Compound	Space group	Theory	Result
Mn-Pt-Cu compound MnPt9Cu2	P4/mmm, tetragonal	r²SCAN	EFG Vzz (Mn) -0.38 ×10²¹ V/m²; EFG asymmetry parameter η at the Mn site 0.00; Mn quadrupolar coupling constant CQ (absolute value) 3.04 MHz; highest nuclear quadrupole resonance frequency of manganese 0.913 MHz
AuGeP	C2, monoclinic	r²SCAN	P 3p PDOS per atom integrated over occupied states 3.6; P 3p-band center vs. VBM (occupied states) -4.16 eV
C11H14N2O3Pt	P-1, triclinic	r2SCAN+rVV10	N 2p PDOS per atom integrated over occupied states 3.2; N 2p-band center vs. VBM (occupied states) -6.00 eV; H 1s PDOS per atom integrated over occupied states 0.6; H 1s-band center vs. VBM (occupied states) -6.00 eV; Pt 5d PDOS per atom integrated over occupied states 8.6; Pt 5d-band center vs. VBM (occupied states) -2.18 eV
AuSb2Xe2F12	P-1, triclinic	r2SCAN+rVV10	average QTAIM atomic volume of Au 19.8 Å3; average QTAIM atomic volume of Sb 8.3 Å3; average QTAIM atomic volume of Xe 38.7 Å3; average QTAIM atomic volume of F 15.3 Å3
cobalt neptunium iodide (CoNpI6)	C2/m, monoclinic	r2SCAN+U+rVV10 shifted to the HSE06 gap	long-wavelength refractive index 2.24; high-frequency dielectric constant 5.02; 589 nm refractive index 2.54; Δn (long-wavelength limit) 0.120; 589 nm birefringence 0.165; photon energy at which the direct absorption coefficient reaches 1 μm⁻¹ 2.08 eV
Li-Ru-In compound LiRuIn2	Fm-3m, cubic	r²SCAN	unscreened free-carrier plasma energy ħω_p 6.08 eV; lowest volume plasmon energy Ep 11.60 eV; plasmonic quality factor −ε1/ε2 at 633 nm 0.45; solar absorptance αs (opaque) 36 %; T_lum (film thickness 10 nm) 35 %; interband ε2 averaged over 800–2500 nm 25
tantalum niobium sulfide (TaNb4S8)	P6_3/mmc, hexagonal	r²SCAN	Ta 5d partial density of states at the Fermi level per eV per Ta atom 1.79; Nb 4d partial density of states at the Fermi level per eV per Nb atom 0.22; S 3p partial density of states at the Fermi level per eV per S atom 0.060
Li2Pd(OH)6·2H2O	P2_1/c, monoclinic	r2SCAN+rVV10	mean atomic volume 7.4 Å3/atom
NaYCl4	P2/c	r2SCAN+rVV10	electron band mass 2.10 m_e
Bi2Ge2O7	C2/m, monoclinic	GW (G0W0 from r2SCAN)	calculated Eg^dir 3.70 eV; QP renormalization factor Z_VBM 0.78; QP renormalization factor Z_CBM 0.83; calculated Eg (with SOC) 3.33 eV; calculated Eg^dir (with SOC) 3.33 eV
CeSe2O6	P2_1/c, monoclinic	r²SCAN	EFG Vzz (Ce) 7.55 ×10²¹ V/m²; EFG asymmetry parameter η at the Ce site 0.58
FeRbSeS	C2/m, monoclinic	r2SCAN+rVV10 shifted to the HSE06 gap	RI at 589 nm (almost normal to the bc plane) 2.41; refractive index at 589 nm at 9° to the c axis 2.96; refractive index along the b axis at 589 nm 3.02